Simulation summary

Task: estimate the DFT-r2SCAN result for a defect pair of the carbon self-interstitial and an oxygen interstitial (Cᵢ–Oᵢ) in 4H-silicon carbide (4H polytype, charge -2, C1 symmetry, local vibrational mode: the 2nd highest of 4 found about its light atoms).
Answer: fractional contribution of the defect's carbon atom to the kinetic energy of the mode 0.38, squared amplitude of the mode's normalized mass-weighted eigenvector on one C atom 1.47 Å from the defect's C 0.38, fractional contribution of the defect's oxygen atom to the kinetic energy of the mode 0.06, fractional contribution to the mode kinetic energy from a Si neighbour 1.74 Å away from the C of the defect 0.06 and angle of the mode eigenvector to the crystallographic c axis at the defect's carbon atom 50 °

Task: estimate the ωB97M-V/SMD//B3LYP-D4 result for the aqueous cleavage of the Si-N bond of Si(SiH3)2(NH2)-NHSiH3 (a cluster model of silicon-rich nitride) by water (3 further explicit waters, in pure water, associative path) (remark: this method missed its lab check; ωB97M-V's Si-N barriers are far below those from measured etch rates).
Answer: gas-phase electronic component of the free-energy barrier at 25 °C 57.5 kJ mol⁻¹, implicit solvation contribution to the free energy barrier at 25 °C -26.9 kJ mol⁻¹, zero-point energy contribution to the Gibbs free energy of activation at 25 °C -0.3 kJ mol⁻¹, thermal enthalpy term in the activation free energy at 25 °C -2.5 kJ mol⁻¹ and −TΔ‡S (25 °C) 50.0 kJ mol⁻¹

Task: estimate the DFT-r2SCAN result for amorphous SiOCN with 11% H and one added Ag atom (charge state +1, averaged over cells) (remark: not checked against measurements; the glass is a bond-switching model).
Answer: barrier for 10 Å migration out of its deepest site 0.91 eV

Task: estimate the HSE06 on r²SCAN geometries result for an O atom (bonded to 3 Ga; 2.69 Å from the defect) at an O vacancy holding one H (charge +1; as H on metal; the missing O was bonded to 3 Ga; nearest metals Ga at 1.6 Å, Ga at 2.8 Å, Ga at 3.0 Å, Ga at 3.1 Å and Ga at 3.3 Å) in amorphous Ga₂O₃ (a-Ga₂O₃) (remark: such values missed their lab check; a learned potential made the glass).
Answer: ¹⁷O quadrupole coupling constant (C_Q) 5.79 MHz

Q: What does harmonic transition-state theory on RPBE//rev-vdW-DF2 give for the reaction Ru(EtCp)(dmpd)* + O* → Ru(CH3C(CH2)CHC(CH2)CH2)(EtCp)* + OH* on Ru(10-15) precovered with 5.9 O per nm² (1.69 nm² cell, dmpd: 2,4-dimethylpentadienyl) (remark: the layer rearranges into a higher form than its reference, and a lower one may exist; the barrier may be far too high, as the path may not begin at the reactant's lowest pose; the search may have missed a lower arrangement of the layer; may be too fast, as any rise to the separated fragments isn't counted)?
A: The log10 of the site-normalized forward rate constant in s⁻¹ at unit coverages, 200 °C is -17.9, the log10 of the site-normalized forward rate constant in s⁻¹ at unit coverages, 300 °C is -12.7 and the log10 of the site-normalized forward rate constant in s⁻¹ at unit coverages, 400 °C is -9.1.

Q: What does r²SCAN ΔSCF give for a Ga atom (neighbours O at 1.80, 1.80 and 1.81 Å; H at 1.67 Å; nearest metal Ga at 3.05 Å; 1.67 Å from the defect) at an O vacancy holding two H (charge 0; as two H on metals; the missing O was bonded to 2 Ga and 1 Zn; nearest metals Ga at 1.8 Å, Ga at 1.9 Å, Zn at 2.5 Å, Ga at 2.6 Å and Zn at 3.2 Å) in amorphous In-Ga-Zn oxide (In:Ga:Zn = 1:3:6) (remark: not checked against measurements; a learned potential made the glass)?
A: The core-electron binding energy shift ΔCEBE of Ga 2p from the Ga mean in the defect-free film is 0.12 eV.

Task: estimate the DFT-HSE06 result for interstitial H near the interface of amorphous Y2O3 on amorphous SiO2 (5.6 Å into the amorphous Y2O3 from interface 2, bonded to 1 O + 1 Y at charge +1, bonded to 4 Y at charge -2) (remark: one site in one model; the H stays a proton, with its electrons on the stack's own atoms; this method missed its lab check).
Answer: isotropic part of the 89Y hyperfine tensor at the atom with the largest spin, charge state 0 -57.4 MHz

Task: estimate the HSE06 on r²SCAN geometries result for an O atom (neighbours Ga at 1.93 Å (which has 6 O), Ga at 2.02 Å (5 O), In at 2.22 Å (6 O), In at 2.23 Å (6 O); 3.0 Å from the defect) at an O vacancy (charge +2; the missing O was bonded to 2 In and 1 Ga; nearest metals Ga at 2.0 Å, In at 2.2 Å, In at 2.6 Å, In at 3.0 Å and Ga at 3.4 Å) in a-InGaO (In:Ga = 2:1) (remark: such values missed their lab check; a learned potential made the glass; the sign means little, as η is near 1).
Answer: ¹⁷O quadrupole coupling constant (C_Q) 2.29 MHz and asymmetry ηQ of the quadrupole coupling tensor 0.91

Q: What does r²SCAN + transition-state theory give for interstitial H in amorphous In-Ga-Zn-O with an In:Ga:Zn atomic ratio of 1:4:1 (S7 (174-atom structural model)) (remark: a learned potential made the glass; the activation energy is too high, to judge by measurements)?
A: The log₁₀(D / cm² s⁻¹) at 100 °C for EF = E_CBM, including trapping at q = -1 is -17.9.

Q: What does DD-RSH-CAM give for C on Ga's site in Ga3AlP4 [P-43m] (an ordered alloy)?
A: The nearest-neighbour distance dNN of C (neighbour: P), charge +1 is 1.97 Å, the magnitude of the C displacement from its lattice site for defect charge +1 is 0.02 Å, the nearest-neighbour distance dNN of C (neighbour: P), charge -1 is 1.82 Å and the magnitude of the C displacement from its lattice site for defect charge -1 is 0.80 Å.

Q: What does rev-vdW-DF2 give for the surface reaction BOC(CH₃)(CHC(CH₃)(O))(ads) → acac(ads) + B(ads) on Pt(111) (acac: acetylacetonate)?
A: The B-O separation at the saddle point for the dissociating bond is 2.37 Å, the rigid-slab imaginary frequency at the first-order saddle point, given as a positive number is 65 cm-1, the Q_ads^TS (Bader, net) is 0.59 e and the ZPE correction to the forward barrier is -0.05 eV.

Task: estimate the rev-vdW-DF2 result for an ordered monolayer of the carboxylic acid C5H10O2 (R-COOH → RCOO* + ½ H2, R = butyl) on clean (110) facet of NiAl (3.46 molecules/nm², 2 per cell).
Answer: N_gauche in the tails 0 per cell, number of adsorbate–surface bonds averaged over the molecules 2 per molecule and mean O_ads–Al_surf bond length 1.90 Å